First-principles data

Within r2SCAN-L, a neutral As antisite on the Sb site (As_Sb) in GaIn₃As₃Sb (space group Pmm2, no. 25) (32-atom supercell, elemental reference states) (remark: doubtful: it includes the strain energy of another functional's geometry) is found to have a ΔEf of -0.4 eV.